Simulation summary

r2SCAN meta-GGA gives the (11-20) surface of rhombohedral RhNiCu2 [R-3m, rhombohedral] (6.4 Å film) a mean nearest-neighbor separation of 2.433 Å, a film thickness (nucleus to nucleus) of 5.136 Å and a shortest interatomic distance of 2.320 Å.
r2SCAN meta-GGA gives the (001) surface of La5P4As [Immm] (10.6 Å film) a mean nearest-neighbor separation of 2.934 Å, a film thickness (nucleus to nucleus) of 8.469 Å and a shortest interatomic distance of 2.891 Å.
r2SCAN meta-GGA predicts that the (101) surface of tetragonal BaSr2Fe2O6 [I4/mmm, tetragonal] (11.3 Å film) (remark: not the ground state) has a mean nearest-neighbor separation of 2.092 Å, a film thickness (nucleus to nucleus) of 11.10 Å and a shortest interatomic distance of 1.829 Å.
HSE06 hybrid DFT predicts that the (10-11) surface of ilmenite-type zinc metagermanate (12.4 Å film) has a mean nearest-neighbor separation of 1.840 Å, a film thickness (nucleus to nucleus) of 12.12 Å and a shortest interatomic distance of 1.709 Å.
HSE06 hybrid DFT predicts that the (010) surface of monoclinic ordered Rb0.2K0.8F [C2/m, monoclinic] (7.6 Å film) has a mean nearest-neighbor separation of 2.572 Å, a film thickness (nucleus to nucleus) of 5.921 Å and a shortest interatomic distance of 2.534 Å.
GGA-PBEsol predicts that the (10-11) surface of Gadox (gadolinium oxysulfide) (5.9 Å film) has a mean nearest-neighbor separation of 2.239 Å, a film thickness (nucleus to nucleus) of 4.576 Å and a shortest interatomic distance of 2.091 Å.
GGA-PBEsol gives the (010) surface of monoclinic ordered LiTe0.5S1.5 [P21/c, monoclinic] (5.7 Å film) a mean nearest-neighbor separation of 2.313 Å, a film thickness (nucleus to nucleus) of 5.348 Å and a shortest interatomic distance of 2.088 Å.
HSE06 hybrid DFT predicts that the (001) surface of monoclinic SrScAgTe3 [P21/m, monoclinic] (9.5 Å film) has a mean nearest-neighbor separation of 2.918 Å, a film thickness (nucleus to nucleus) of 7.278 Å and a shortest interatomic distance of 2.786 Å.
r2SCAN meta-GGA gives the (11-20) surface of trigonal BaLa2Co [P-3m1, trigonal] (8.1 Å film) a mean nearest-neighbor separation of 2.913 Å, a film thickness (nucleus to nucleus) of 7.453 Å and a shortest interatomic distance of 2.470 Å.
rev-vdW-DF2 predicts that a nanosheet of rhombohedral InVCGe [R3m, rhombohedral] (2 layers) has a mean nearest-neighbor separation of 2.320 Å, an out-of-plane distance between the outermost atoms of 13.19 Å and a mean layer spacing of 8.238 Å.
HSE06 hybrid DFT predicts that the (010) surface of monoclinic Sr6SeTe5 [C2/m, monoclinic] (6.9 Å film) has a mean nearest-neighbor separation of 3.211 Å, a film thickness (nucleus to nucleus) of 4.772 Å and a shortest interatomic distance of 3.100 Å.
r2SCAN meta-GGA gives the (10-10) surface of hexagonal nickel germanide [P6/mmm, hexagonal] (14.3 Å film) a mean nearest-neighbor separation of 2.403 Å, a film thickness (nucleus to nucleus) of 12.86 Å and a shortest interatomic distance of 2.315 Å.